Simulation summary

At the DFT-PBE level, Ga2TeSe (Fmmm) (+0.5% biaxial strain in the (001) plane) shows a volume of 26.8 Å³ per atom.
At the SCAN level, LiZn2Pt intermetallic (#225) shows a density of states within about 0.2 eV of the Fermi level of 0.282 states/eV per atom and a mean Fermi velocity of 10.68 10⁵ m/s.
According to DFT-PBE, CoNi6Cu intermetallic (#123) (ε = +1.6% along [001], all other strain components zero) has a net magnetic moment of 0.65 μB per atom.
According to MACE-MPA-0 (machine-learned potential), CaF2-type Ga2Pt has a shear modulus (Hill average) of 16.64 GPa, a Young's modulus (Hill average) of 47.01 GPa, an elastic constant C11 of 104.2 GPa, an elastic constant C12 of 82.25 GPa, an elastic constant C44 of 22.02 GPa and a Poisson's ratio (Hill average) of 0.412.
At the SevenNet-0 (machine-learned potential) level, InGa2AlO6 (R3) (+0.5% uniaxial strain along [0001]) shows an energy relative to the unstrained cell of 0.183 meV/atom and a uniaxial stress, positive in tension of 1.124 GPa.
At the DFT-r2SCAN level, In4Sb3I3 (#10) (-2.25% biaxial strain in (001), no Poisson relaxation) (remark: doubtful: it includes the strain energy of another functional's geometry) shows an energy relative to the unstrained cell of 21.98 meV/atom.
According to BLYP, TaAl3 intermetallic (#139) (at the lattice parameters of NiAl3) has a theoretical band gap of 0.00 eV. In the lab, unstrained TaAl3 (I4/mmm) shows a band gap of 0 eV (metallic, no gap).
According to PBE+D3(BJ), RuBiO3 (ruthenium bismuth oxide) (#148) has a density of 8.117 g/cm³, a mean distance to the nearest neighbour of 2.059 Å, a lattice constant a of 5.264 Å, a lattice constant c of 18.32 Å and a mean distance from the Ru site to its 6 nearest neighbours of 2.034 Å.